First-principles data

Crystal; Space group; System; Method; Remark; Result; expt.
ZrNiSi; Imm2; (1 0 0) slab, 5.9 Å film; HSE06 hybrid DFT; doubtful: it includes the strain energy of another functional's geometry; γ_surf 2.35 J m-2; -
LaPt3B; Pm; neutral B-on-Pt antisite (12-fold site), 30-atom cell; HSE06 hybrid DFT; -; density of states N(E) averaged over approximately EF ± 0.4 eV 0.239 states/eV per atom; -
CsRb₂Cr₃Se₆; Cm; -; HSE06 hybrid DFT; -; "isotropic aggregate VS 2.364 km s⁻¹; Debye temperature ΘD from the average sound velocity 265.5 K"; -
open-framework Si (Si24); -; substitutional Pb (site 3 of 3), 1 in 60; M08-SO; -; "calculated maximum gap around the Fermi energy 3.026 eV; calculated occupied-unoccupied gap 3.026 eV"; undoped Si (Si24, orthorhombic, Cmcm): band gap 1.3 eV (direct, approximate value)